{"compound": "MgHg2S3", "space_group": "Cmc21", "method": "HSE06", "electronic permittivity": 5.78, "refractive index": 2.40, "birefringence": 0.029, "reflectance below the gap": 0.170, "electronic polarisability [Å³ per formula unit]": 21.6}